DFT results

1. single W adatom on Mo(110) with 0.25 ML Co substituted into the top layer: DFT-PBEsol (remark: not checked against measurements; the added element's arrangement is assumed) lowest hopping diffusion barrier 1.477 eV, activation energy for adatom exchange with a surface atom 0.945 eV
2. hydroxylated m-HfO2(-111) with terminal and bridging OH coverages of 2.3 and 2.3 nm⁻², C atom (in C8H13HfO; bonded to 3 H and O) of the adsorbed product of the step O-H* + Hf(MeCp)2Me(OMe) → O-Hf(MeCp)Me(OMe)* + MeCpH, coverage 0.76 per nm²: r2SCAN+rVV10 (remark: the product may have lower forms) carbon–hydrogen bond length 1.09 Å, carbon–oxygen bond length 1.43 Å, vertical distance above the highest heavy atom of the adsorbate-free surface 1.3 Å
3. amorphous SiO2 surface with an OH density of 4.1 nm⁻², reaction O-H* + MoOCl4 → O-MoOCl3* + HCl at a full inhibitor layer of (dimethylamino)trimethylsilane (bound by SiMe3(NMe2) + H* → SiC3H9* + C2H7N; 2.8 per nm²), 1.45 nm² cell: optB88-vdW//r2SCAN+rVV10 (remark: not checked against measurements; one patch of a glass that a learned potential made; the slab has a lower form) ΔE‡ relative to the separated reactants 1.62 eV, barrier height measured from the adsorbed state 2.30 eV, change in transition-state energy due to the inhibitor (inhibited − uninhibited, most favorable site on each) 2.04 eV, E(adsorbed products) − E(separated reactants) 0.42 eV, ΔEr for non-interacting reactants going to non-interacting products 0.78 eV
4. N on O's site in amorphous In-Ga oxide (In:Ga = 1:1), at an O site originally bonded to Ga at 1.89 Å, Ga at 1.92 Å, In at 2.16 Å, Ga at 2.20 Å, Fermi level at the conduction band minimum, against ½N2 and ½O2: DFT (r2SCAN) (remark: a learned potential made the glass; not checked against measurements, and a related check on crystals missed; one site in one model) E_form, charge state -1 4.11 eV